Computed values

- InGaZnO<sub>4</sub> (amorphous, low density, 4.75 g/cm³), O atom (neighbours Ga at 1.91 Å (which has 4 O), In at 2.05 Å (5 O), In at 2.25 Å (5 O), In at 2.65 Å (6 O)), defect-free, quenched sample 2, 1 eV broadening, energy scale calibrated to ZnO's measured peak: LAK with a full core hole on r2SCAN geometries (remark: such values missed their lab check; a learned potential made the glass) onset of the O K-edge absorption (where the cross-section reaches 0.25 Mb) 531.62 eV, centroid of the O K-edge absorption (over 528 to 548 eV) 538.14 eV, peak energy of the O K-edge absorption (1st of 2 peaks) 533.7 eV, peak energy of the O K-edge absorption (2nd of 2 peaks) 538.3 eV